First-principles data

We ran SevenNet-0 (machine-learned potential) on Sr6TaSe8 (strontium tantalum selenide) [Fm-3m] and found that its B_0 is 32 GPa.
We ran MACE-MPA-0 (machine-learned potential) on intermetallic TaNb2W4Mo [R-3m] and found that its B_0 is 299 GPa.
When Cs2TlAlCl6 (cesium thallium aluminum chloride) [Fm-3m] (using the Cs2TlRhCl6 cell parameters) is calculated with vdW-DF2, the B_0 is 30 GPa.
We ran MACE-MPA-0 (machine-learned potential) on Ba3Lu2Se6 (barium lutetium selenide) [I4/mmm] and found that its B_0 is 41 GPa.